Calculated properties

When an O atom (bonded to 1 In and 2 Ga; 3.63 Å from the defect) (the higher in coupling of 2 such) at an O vacancy (charge 0; the missing O was bonded to 3 Ga; nearest metals Ga at 1.4 Å, Ga at 1.6 Å, Ga at 2.8 Å, Ga at 3.2 Å and Ga at 3.4 Å) in amorphous In-Ga-O with In:Ga = 1:5 is calculated with HSE06 on r2SCAN geometries (remark: such values missed their lab check; a learned potential made the glass), the quadrupole coupling C_Q of ¹⁷O is 5.48 MHz.

When an O atom (bonded to 1 Ga and 2 Zn at 1.81 to 1.90 Å) in amorphous Ga-Zn-O with Ga:Zn = 1:1 (no defects, quench #3) is calculated with LAK on r2SCAN geometries (remark: such values missed their lab check; a learned potential made the glass), the quadrupole coupling C_Q of ¹⁷O is 4.76 MHz.

When an O atom (bonded to 3 Ga; 2.18 Å from the defect) at interstitial H (charge -1; as a hydroxyl; nearest metals Ga at 2.4 Å, Zn at 2.4 Å, In at 2.7 Å, Ga at 3.0 Å and Ga at 3.0 Å) in amorphous mixed oxide of indium, gallium and zinc in the atomic proportions 1:3:2 is calculated with LAK on r2SCAN geometries (remark: such values missed their lab check; a learned potential made the glass; metals trap two of the electrons, and in HSE06 such forms are almost never as stable as charge +1), the quadrupole coupling C_Q of ¹⁷O is 4.64 MHz.

We ran HSE06 on r2SCAN geometries on an O atom (bonded to 2 In and 1 Ga; 3.30 Å from the defect) (the higher in coupling of 2 such) at an O vacancy (charge 0; the missing O was bonded to 2 In and 1 Ga; nearest metals In at 1.5 Å, Ga at 1.7 Å, Zn at 2.5 Å, In at 2.7 Å and Ga at 3.0 Å) in InGaZnO₄ (amorphous, low density, 4.75 g/cm³) (remark: such values missed their lab check; a learned potential made the glass; includes a lasting rearrangement of the glass) and found that its quadrupole coupling C_Q of ¹⁷O is 5.04 MHz.

When an O atom (bonded to 1 In and 3 Zn at 1.96 to 2.23 Å) in amorphous In-Zn-O with In:Zn = 1:5 (no defects, quench #3) is calculated with LAK on r2SCAN geometries (remark: such values missed their lab check; a learned potential made the glass), the quadrupole coupling C_Q of ¹⁷O is -2.71 MHz.

We ran LAK on r2SCAN geometries on an O atom (bonded to 1 In and 2 Ga; 2.88 Å from the defect) at an O vacancy (charge 0; the missing O was bonded to 3 Ga; nearest metals Ga at 2.2 Å, Ga at 2.3 Å, Ga at 2.3 Å, Zn at 2.8 Å and Ga at 3.1 Å) in amorphous mixed oxide of indium, gallium and zinc in the atomic proportions 1:4:1 (remark: such values missed their lab check; a learned potential made the glass; includes a lasting rearrangement of the glass) and found that its quadrupole coupling C_Q of ¹⁷O is 5.71 MHz.

When an O atom (bonded to 2 In and 2 Zn; 3.63 Å from the defect) at interstitial H (charge +1; as a hydroxyl; nearest metals In at 2.6 Å, Ga at 2.6 Å, In at 2.7 Å, In at 3.1 Å and In at 3.2 Å) in amorphous mixed oxide of indium, gallium and zinc in the atomic proportions 2:1:3 is calculated with HSE06 on r2SCAN geometries (remark: such values missed their lab check; a learned potential made the glass; includes a lasting rearrangement of the glass; the sign means little, as η is near 1), the quadrupole coupling C_Q of ¹⁷O is -1.86 MHz.

We ran LAK on r2SCAN geometries on an O atom (bonded to 2 Ga and 1 Zn; 2.66 Å from the defect) at an O vacancy (charge 0; the missing O was bonded to 2 Ga and 1 Zn; nearest metals Zn at 1.3 Å, Ga at 1.6 Å, Ga at 2.8 Å, Ga at 3.2 Å and Ga at 3.5 Å) in amorphous Ga-Zn-O with Ga:Zn = 2:1 (remark: such values missed their lab check; a learned potential made the glass; includes a lasting rearrangement of the glass) and found that its quadrupole coupling C_Q of ¹⁷O is 3.85 MHz.